First-principles data

## tetragonal SrAg$_{2}$PbS$_{4}$ in I$\bar{4}$2m, under uniaxial strain of -1.5% in the [100] direction
TM results
DOS within ~0.2 eV of E$_{F}$: 0.553 states/eV per atom

## WRu3In2 in P4/mmm
r2SCAN meta-GGA results
heat of formation: 0.0 eV per atom

## tetragonal Zr$_{2}$Ag$_{3}$ in P4/nmm, +2% equibiaxial strain in (100)
r2SCAN meta-GGA results
remark: doubtful
E$_{strain}$: 3.510 meV atom⁻¹

## NbRu2Al in Fm-3m, +1.6% uniaxial strain along [001]
rMS-RPBEl results
DOS within ~0.2 eV of E$_{F}$: 0.052 states/eV per atom
E$_{strain}$: 3.811 meV atom⁻¹
uniaxial stress (+ tensile, − compressive): 5.412 GPa

## YZrCu2Al2 in P-6m2
SOGGA11 results
DOS within ~0.2 eV of E$_{F}$: 0.809 states/eV per atom

## beta-As2Te3 in R-3m
rVV10 results
lowest zone-center optical phonon frequency (negative if imaginary): -45.14 cm-1

## InVO4 in Cmcm, +2.25% shear strain between [010] and [001]
GGA-PBEsol results
lowest zone-center optical phonon frequency (negative if imaginary): 101.5 cm-1

## tetragonal Cs$_{2}$TeF$_{4}$Cl$_{2}$ in I4/mmm
SG4 results
theoretical minimum direct band gap: 3.195 eV

## rhombohedral CdHg$_{2}$Mg$_{2}$Te$_{5}$ in R3m
r2SCAN meta-GGA results
heat of formation: -0.6 eV per atom

## cubic ScZrGe$_{4}$ in F$\bar{4}$3m
DFT-LDA results
remark: without LO-TO splitting
highest optical phonon frequency at Γ: 238 cm-1

## monoclinic CuTe$_{2}$S in Cm, constrained to the AgTe$_{2}$S lattice
HSE06 hybrid DFT results
theoretical electronic band gap: 0.0 eV

## Ta2Nb2MoP5 in P-6m2
GGA-PBEsol results
remark: without LO-TO splitting
highest optical phonon frequency at Γ: 426 cm-1

## Sc2TeS in R3m, +2% biaxial strain in the (11-20) plane, other dimensions held
GGA-PBEsol results
theoretical electronic band gap: 0.0 eV

## NaInSnF6 in P312, +0.5% biaxial strain in the (0001) plane
HSE06 hybrid DFT results
V/N: 19 Å³ per atom

## Pd10MgZn in C2/m
MACE-MPA-0 (machine-learned potential) results
V/N: 15 Å³ per atom

## rhombohedral Pb$_{3}$GeSe$_{4}$ in R$\bar{3}$m
SOGGA11 results
V/N: 26 Å³ per atom